First-principles data

RPBE//rev-vdW-DF2 predicts that CH2OH* on Rh(211) with C5H5 preadsorbed at 1.7 nm⁻² (1.78 nm² cell) (remark: the same calculation in rev-vdW-DF2 missed its lab check on clean surfaces; the search may have missed a lower arrangement of the layer) has a formation energy (against CH4(g), H2O(g) and H2(g)) of 1.51 eV. HSE06+D3(BJ) predicts that the H interstitial near the amorphous HfO2/monolayer MoS2 interface (0.4 Å into the monolayer MoS2 from interface 2, bonded to 1 O at charge +1, bonded to 1 Hf at charge -1, Fermi level at the VBM of monolayer MoS2, against H2 molecules) (remark: one site in one model; not checked against measurements) has a formation energy (charge +1) of -2.87 eV, a formation energy (charge 0) of 1.40 eV and a formation energy (charge -1) of 3.15 eV. DFT (r2SCAN) gives O vacancy near the amorphous ZrO2/amorphous Al2O3 interface (1.9 Å into the amorphous Al2O3 from interface 1, at a site bonded to 3 Al, Fermi level at the VBM of amorphous ZrO2, against O2 molecules) (remark: one site in one model; includes a wider rearrangement of the stack; not converged with the cell's size; not checked against measurements) a formation energy (charge 0) of 6.56 eV. hybrid DFT (HSE06) gives interstitial O in non-crystalline In-Zn oxide of metal ratio In:Zn = 1:3 (at a site where it rests at charge 0 as a peroxide ion, with O bonded to Zn at 1.94 Å, Zn at 2.09 Å, In at 2.42 Å, and O bonded to Zn at 2.01 Å, In at 2.16 Å, Zn at 2.50 Å, Fermi level at the conduction band minimum, against ½O2) (remark: a learned potential made the glass; not checked against measurements, and a related check on crystals missed; one site in one model) a formation energy (charge -2) of 0.15 eV.